* L10 CoNi: PET-OMat-S (machine-learned potential) energy of mixing from Ni and Co in the Fm-3m structure -4.133 meV/atom